Calculated properties

Compound & Space group & System & Functional & Remark & Result \\
\hline
orthorhombic Al5 Co4 Ru1 & #65 & - & MACE-MPA-0 (machine-learned potential) & - & VRH shear modulus G 117.2 GPa; isotropic Young's modulus in the Voigt–Reuss–Hill (VRH) scheme 291.5 GPa; Poisson's ratio (Voigt–Reuss–Hill average) 0.244; polycrystalline P-wave velocity 7.296 km s⁻¹; transverse elastic wave velocity in the polycrystal 4.245 km s⁻¹; Debye temperature derived from elastic moduli 611.6 K \\
Ir4CuPt3 & Fmm2 & - & PET-OMat-S (machine-learned potential) & - & VRH shear modulus G 85.78 GPa; isotropic Young's modulus in the Voigt–Reuss–Hill (VRH) scheme 232.9 GPa; Poisson's ratio (Voigt–Reuss–Hill average) 0.357; polycrystalline P-wave velocity 4.392 km s⁻¹; transverse elastic wave velocity in the polycrystal 2.069 km s⁻¹; Debye temperature derived from elastic moduli 283.1 K \\
rhombohedral C1 Ta2 Zn1 & #166 & at the lattice parameters of Mo$_{2}$ZnC & PET-OMAD-S (machine-learned potential) & - & VRH shear modulus G 119.7 GPa; isotropic Young's modulus in the Voigt–Reuss–Hill (VRH) scheme 308.6 GPa; second-order elastic constant C$_{11}$ 438.9 GPa; second-order elastic constant C$_{12}$ 140.4 GPa; second-order elastic constant C$_{13}$ 171.5 GPa; second-order elastic constant C$_{33}$ 351.9 GPa \\
Ta6Te & C2/c & - & SevenNet-l3i5 (machine-learned potential) & - & VRH shear modulus G 33.97 GPa; isotropic Young's modulus in the Voigt–Reuss–Hill (VRH) scheme 94.80 GPa; Poisson's ratio (Voigt–Reuss–Hill average) 0.395; polycrystalline P-wave velocity 3.697 km s⁻¹; transverse elastic wave velocity in the polycrystal 1.539 km s⁻¹; Debye temperature derived from elastic moduli 190.8 K \\
KSc2NbO6 & R3 & - & MACE-MPA-0 (machine-learned potential) & - & VRH shear modulus G 53.43 GPa; isotropic Young's modulus in the Voigt–Reuss–Hill (VRH) scheme 137.9 GPa; second-order elastic constant C$_{11}$ 212.5 GPa; second-order elastic constant C$_{12}$ 92.60 GPa; second-order elastic constant C$_{13}$ 53.06 GPa; second-order elastic constant C$_{33}$ 178.6 GPa \\
Ca2SeF2 & P-3m1 & on the lattice of Ca2SF2 & DFT-PBEsol & - & VRH shear modulus G 42.34 GPa; isotropic Young's modulus in the Voigt–Reuss–Hill (VRH) scheme 109.1 GPa; second-order elastic constant C$_{11}$ 126.2 GPa; second-order elastic constant C$_{12}$ 54.33 GPa; second-order elastic constant C$_{13}$ 66.11 GPa \\
tetragonal Al1 Na1 Se4 Zn2 & #121 & - & PET-OMat-S (machine-learned potential) & - & VRH shear modulus G 15.74 GPa; isotropic Young's modulus in the Voigt–Reuss–Hill (VRH) scheme 42.36 GPa; second-order elastic constant C$_{11}$ 63.61 GPa; second-order elastic constant C$_{12}$ 36.55 GPa; second-order elastic constant C$_{13}$ 39.38 GPa; second-order elastic constant C$_{33}$ 53.88 GPa \\
tetragonal ordered PtIn$_{0.75}$Ga$_{0.25}$ & #139 & - & PET-OMAD-S (machine-learned potential) & doubtful: this method may have relaxed the cell to another structure than the given one & VRH shear modulus G 14.74 GPa; isotropic Young's modulus in the Voigt–Reuss–Hill (VRH) scheme 42.85 GPa \\
hexagonal Ce1 Ni1 Pb1 & #194 & - & PET-OMat-S (machine-learned potential) & - & VRH shear modulus G 20.13 GPa; isotropic Young's modulus in the Voigt–Reuss–Hill (VRH) scheme 55.29 GPa; second-order elastic constant C$_{11}$ 115.3 GPa; second-order elastic constant C$_{12}$ 96.55 GPa; second-order elastic constant C$_{13}$ 55.48 GPa; second-order elastic constant C$_{33}$ 68.46 GPa \\
rhombohedral O8 Sb1 Ti3 Zn2 & #166 & - & PET-OMat-S (machine-learned potential) & - & VRH shear modulus G 56.86 GPa; isotropic Young's modulus in the Voigt–Reuss–Hill (VRH) scheme 148.7 GPa; second-order elastic constant C$_{11}$ 182.7 GPa; second-order elastic constant C$_{12}$ 80.94 GPa; second-order elastic constant C$_{13}$ 96.56 GPa; second-order elastic constant C$_{33}$ 271.9 GPa \\
rhombohedral Ag3 N1 O3 Se1 & #161 & - & DFT-r2SCAN & - & VRH shear modulus G 10.66 GPa; isotropic Young's modulus in the Voigt–Reuss–Hill (VRH) scheme 30.06 GPa; second-order elastic constant C$_{11}$ 81.44 GPa; second-order elastic constant C$_{12}$ 53.33 GPa; second-order elastic constant C$_{13}$ 42.75 GPa \\
orthorhombic Al3 Ti2 W1 & #65 & - & PET-OMat-S (machine-learned potential) & - & VRH shear modulus G 68.78 GPa; isotropic Young's modulus in the Voigt–Reuss–Hill (VRH) scheme 176.0 GPa; Poisson's ratio (Voigt–Reuss–Hill average) 0.280; polycrystalline P-wave velocity 5.979 km s⁻¹; transverse elastic wave velocity in the polycrystal 3.307 km s⁻¹; Debye temperature derived from elastic moduli 436.6 K \\
Sr2Bi2O2S3 & C2/m & - & MACE-MPA-0 (machine-learned potential) & - & VRH shear modulus G 15.28 GPa; isotropic Young's modulus in the Voigt–Reuss–Hill (VRH) scheme 40.07 GPa; Poisson's ratio (Voigt–Reuss–Hill average) 0.312; polycrystalline P-wave velocity 3.144 km s⁻¹; transverse elastic wave velocity in the polycrystal 1.645 km s⁻¹; Debye temperature derived from elastic moduli 191.1 K \\
tetragonal Ba1 Ca1 O6 Sn2 & #123 & - & rigid-ion Morse (force field) & - & VRH shear modulus G 89.57 GPa; isotropic Young's modulus in the Voigt–Reuss–Hill (VRH) scheme 225.5 GPa; second-order elastic constant C$_{11}$ 283.0 GPa; second-order elastic constant C$_{12}$ 96.57 GPa; second-order elastic constant C$_{13}$ 89.28 GPa; second-order elastic constant C$_{33}$ 286.3 GPa \\
tetragonal Bi1 Nb4 Pb4 Sb3 & #107 & - & PET-OMat-S (machine-learned potential) & - & VRH shear modulus G 47.04 GPa; isotropic Young's modulus in the Voigt–Reuss–Hill (VRH) scheme 119.9 GPa; second-order elastic constant C$_{11}$ 189.3 GPa; second-order elastic constant C$_{12}$ 27.02 GPa; second-order elastic constant C$_{13}$ 43.09 GPa; second-order elastic constant C$_{33}$ 193.1 GPa \\
trigonal Bi2 Ca1 O6 & #162 & - & WC & - & VRH shear modulus G 38.84 GPa; isotropic Young's modulus in the Voigt–Reuss–Hill (VRH) scheme 100.4 GPa; second-order elastic constant C$_{11}$ 176.2 GPa; second-order elastic constant C$_{12}$ 92.32 GPa; second-order elastic constant C$_{13}$ 49.50 GPa \\
orthorhombic Fe3 Pd4 Pt1 & #47 & - & PET-OMat-S (machine-learned potential) & - & VRH shear modulus G 68.61 GPa; isotropic Young's modulus in the Voigt–Reuss–Hill (VRH) scheme 177.4 GPa; Poisson's ratio (Voigt–Reuss–Hill average) 0.292; polycrystalline P-wave velocity 4.519 km s⁻¹; transverse elastic wave velocity in the polycrystal 2.447 km s⁻¹; Debye temperature derived from elastic moduli 335.1 K \\
trigonal Cd5 Hg1 S5 Te1 & #156 & - & Stillinger-Weber (force field) & - & VRH shear modulus G 33.05 GPa; isotropic Young's modulus in the Voigt–Reuss–Hill (VRH) scheme 83.74 GPa; second-order elastic constant C$_{11}$ 106.4 GPa; second-order elastic constant C$_{12}$ 39.01 GPa; second-order elastic constant C$_{13}$ 34.56 GPa; second-order elastic constant C$_{33}$ 109.6 GPa \\
chalcopyrite CuTlTe$_{2}$ & - & - & PET-MAD-S 1.6 (machine-learned potential) & - & VRH shear modulus G 18.53 GPa; isotropic Young's modulus in the Voigt–Reuss–Hill (VRH) scheme 48.93 GPa; second-order elastic constant C$_{11}$ 59.48 GPa; second-order elastic constant C$_{12}$ 38.22 GPa; second-order elastic constant C$_{13}$ 38.53 GPa; second-order elastic constant C$_{33}$ 59.10 GPa \\
trigonal Co2 Ge2 La1 Zr1 & #164 & - & MACE-MPA-0 (machine-learned potential) & - & VRH shear modulus G 59.36 GPa; isotropic Young's modulus in the Voigt–Reuss–Hill (VRH) scheme 149.8 GPa; second-order elastic constant C$_{11}$ 214.8 GPa; second-order elastic constant C$_{12}$ 82.54 GPa; second-order elastic constant C$_{13}$ 48.63 GPa; second-order elastic constant C$_{33}$ 169.7 GPa \\
Zn2GePbAs4 & I-42m & - & MACE-MPA-0 (machine-learned potential) & - & VRH shear modulus G 21.03 GPa; isotropic Young's modulus in the Voigt–Reuss–Hill (VRH) scheme 55.92 GPa; second-order elastic constant C$_{11}$ 70.25 GPa; second-order elastic constant C$_{12}$ 45.10 GPa; second-order elastic constant C$_{13}$ 45.90 GPa; second-order elastic constant C$_{33}$ 79.24 GPa \\
rhombohedral In1 Sb1 Se2 & #166 & - & DFT-r2SCAN & - & VRH shear modulus G 22.37 GPa; isotropic Young's modulus in the Voigt–Reuss–Hill (VRH) scheme 56.61 GPa; second-order elastic constant C$_{11}$ 78.71 GPa; second-order elastic constant C$_{12}$ 23.70 GPa; second-order elastic constant C$_{13}$ 30.89 GPa; second-order elastic constant C$_{33}$ 44.36 GPa \\
rhombohedral As1 Ga1 In4 Sb4 & #160 & - & PET-OMAD-S (machine-learned potential) & - & VRH shear modulus G 19.79 GPa; isotropic Young's modulus in the Voigt–Reuss–Hill (VRH) scheme 51.56 GPa; second-order elastic constant C$_{11}$ 71.36 GPa; second-order elastic constant C$_{12}$ 28.19 GPa; second-order elastic constant C$_{13}$ 28.39 GPa; second-order elastic constant C$_{33}$ 79.34 GPa \\
hexagonal K2 Nb1 S4 V1 & #187 & - & DFT (LDA) & - & VRH shear modulus G 54.62 GPa; isotropic Young's modulus in the Voigt–Reuss–Hill (VRH) scheme 134.8 GPa; second-order elastic constant C$_{11}$ 154.0 GPa; second-order elastic constant C$_{12}$ 53.64 GPa; second-order elastic constant C$_{13}$ 39.81 GPa \\